With DFT-LDA, we obtain for AlBGa<sub>2</sub>N<sub>8</sub>Sc<sub>4</sub> (P1) (remark: doubtful: it includes the strain energy of another functional's geometry) a mixing energy relative to Sc<sub>2</sub>GaAlN<sub>4</sub> and Sc<sub>2</sub>GaBN<sub>4</sub> in the Cm structure of 42.07 meV/atom.